Calculated properties

In4Zn12MgNa12Ge16 in I-43m by DFT (r2SCAN) → net magnetization 0.0 Bohr magnetons per atom
CaIn2Se4 in Cccm by r²SCAN+rVV10 → crystal density 5.08 g/cm3, decomposition energy ΔEd (compound minus competing phases) 24 meV atom⁻¹, atomization energy per atom 3.74 eV/atom
Mg2CoGaGe2 in P-4m2 by DFT (r2SCAN) → crystal density 5.45 g/cm3, decomposition energy ΔEd (compound minus competing phases) 149 meV atom⁻¹, density of states at the Fermi level 0.36 per eV per atom
NbO2Br in Pnma by r²SCAN+rVV10 with independent particles and HSE06's gap → Abbe's number 11.6, polarization-dependent absorption edge shift 0.09 eV, IPA optical dielectric constant 5.29, maximum theoretical power conversion efficiency (PCE) of a solar absorber layer 500 nm thick 4.6 %, α at λ = 589 nm 0.00 per μm
NbZr6YN8 in Fm-3m by linear response in r²SCAN → e-ph coupling parameter λ from the r²SCAN meta-GGA 1.02
PtSiS in P213 by optB86b-vdW → crystal density 8.62 g/cm3, decomposition energy ΔEd (compound minus competing phases) 30 meV atom⁻¹
Co2Al9 in P21/c, (101) surface, no spin by DFT (r2SCAN) → surface energy σ 1.5 J/m²
Fe2YLuLi2H12 in P-4m2 by DFT (r2SCAN) → crystal density 4.41 g/cm3, decomposition energy ΔEd (compound minus competing phases) 138 meV atom⁻¹, atomization energy per atom 3.11 eV/atom